First-principles data

Calculations on the second intermediate in the aqueous cleavage of the Si-H bond of Si(SiH3)3-H (a cluster model of silicon) by OH⁻ (2 further explicit waters, etchant at 1 mol/L, associative path; at this point: with the bond broken and a new group on the center) with B3LYP-D4/C-PCM yield a Si–H distance to the leaving group of 3.434 Å, a length of the new Si-O bond of 1.656 Å and an angle between the newly bound group and the leaving group at the reaction center of 37 deg.